According to DFT-PBE, WTaSi4(100) (Cmmm) (9.1 Å thin film) has a mean density of states in a window of roughly ±0.2 eV centred on EF of 0.516 states/eV per atom.
According to WC, α-HAlO2(010) (4.3 Å thin film) has an ionization potential (IP) of 8.4 eV.